Computed values

When an In atom (neighbours O at 2.05, 2.11, 2.17, 2.18 and 2.25 Å; nearest metal Zn at 3.09 Å; 4.02 Å from the defect) at interstitial H (charge 0; as H on metal; nearest metals In at 2.0 Å, Ga at 2.1 Å, Ga at 2.7 Å, Ga at 2.7 Å and In at 2.8 Å) in non-crystalline InGaZnO$_{4}$ formed by cooling at 3 kelvin per picosecond is calculated with DFT-r2SCAN (remark: a learned potential made the glass; the structure isn't a minimum in HSE06; this form is never the stable one in HSE06), the net s spin on the atom (in its PAW sphere) is -0.001 electrons, the net p spin on the atom (in its PAW sphere) is 0.000 electrons and the net d spin on the atom (in its PAW sphere) is 0.001 electrons.
We ran PBEsol ΔSCF on r2SCAN+rVV10 geometries on a C atom (bonded to 3 H and O) of intact adsorbed MeOH on clean Ru(0001) surface (0.99 nm⁻² coverage) and found that its core-level C 1s binding energy (from the Fermi level, calibrated to one measured line) is 286.01 eV.
When the reaction O-[C8H11O2Si]* + MoCl5 → O-MoCl4* + [C8H11O2Si]Cl at a full inhibitor layer of trimethoxy(phenyl)silane (bound by SiPh(OMe)3 + H* → SiC8H11O2* + CH4O; 2.1 per nm²), less one molecule per cell, on amorphous SiO$_{2}$ with 4.1×10¹⁴ OH/cm² (1.45 nm² surface unit cell, gas-phase pressure of 10 Pa) is calculated with transition-state theory on optB88-vdW//r2SCAN+rVV10 (remark: not checked against measurements; one patch of a glass that a learned potential made; the reference layer relaxed to a lower form; the slab has a lower form; with estimated vibrations), the log10 of the net rate per site in s⁻¹, ignoring competing reactions (250 °C) is -11.4, the log10 of the net rate per site in s⁻¹, ignoring competing reactions (400 °C) is -9.0 and the log10 of the net rate per site in s⁻¹, ignoring competing reactions (550 °C) is -7.4.
When an O atom (bonded to C, and to Hf of the surface) of intact adsorbed tBuCOOH on hydroxylated monoclinic HfO2(-111), with 2.3 terminal OH and 2.3 bridging OH per nm² (coverage 0.76 per nm²) is calculated with PBEsol ΔSCF on r2SCAN+rVV10 geometries (remark: not checked against measurements; at best metastable, as a reacted form is lower), the core-level O 1s binding-energy shift (relative to O bonded to C in gaseous tBuCOOH) is -0.62 eV.